Computed values

| Compound | Case | Method | Remark | EB(Hf 4f7/2) (adsorbate-free surface E_vac = 0, calibrated to one experimental line) [eV] |
|---|---|---|---|---|
| monoclinic HfO2(-111) fluorinated to 18.3 F atoms/nm² | surface Hf atom (bonded to 5 F and 2 O, and to O of the adsorbate; 1.2 Å below the adsorbate-free surface's top heavy atom) beside adsorbed atomic O, adsorbed at an areal density of 0.76/nm² | HSE06 ΔSCF on r2SCAN+rVV10 geometries | its lab check passed, but had no case like this; the surface is metastable, as it has a lower form; its calibration, in a metal, may not carry over; a bond of the surface opens; less sure for a transition metal in a compound | 25.50 |